Simulation summary

crystal & case & theory & remark & isotropic hyperfine parameter for ⁶⁹Ga [MHz] & ⁶⁹Ga principal hyperfine coupling (smallest in magnitude) [MHz] & ⁶⁹Ga hyperfine principal value (intermediate in magnitude) [MHz] & largest-magnitude principal value of the ⁶⁹Ga hyperfine tensor [MHz] \\
\hline
InGaZnO$_4$ with an amorphous structure & Ga atom (neighbours O at 1.82, 1.84, 1.85 and 1.92 Å; nearest metal In at 3.03 Å; 2.58 Å from the defect) at interstitial H (charge 0; as H on metal; nearest metals Zn at 1.8 Å, Ga at 2.5 Å, Ga at 2.6 Å, Ga at 2.8 Å and Zn at 2.9 Å) & LAK on r2SCAN geometries & a learned potential made the glass; the structure isn't a minimum in HSE06; the isotropic part lacks core polarization; this form is never the stable one in HSE06 & -39.3 & -38.0 & -38.6 & -41.3 \\
amorphous Ga-Zn-O with Ga:Zn = 5:1 & Ga atom (neighbours O at 1.82, 1.86, 1.89 and 1.89 Å; nearest metal Ga at 3.08 Å; 3.97 Å from the defect) at an O vacancy (charge +1; the missing O was bonded to 3 Ga and 1 Zn; nearest metals Ga at 1.6 Å, Ga at 1.9 Å, Zn at 2.6 Å, Ga at 2.8 Å and Ga at 3.6 Å) & DFT (r2SCAN) & not checked against measurements; a learned potential made the glass; this method's Ga and In couplings were 30 to 70% too small in two measured radicals; the isotropic part lacks core polarization; this form is never the stable one in HSE06 & 79.9 & 76.5 & 76.8 & 86.6 \\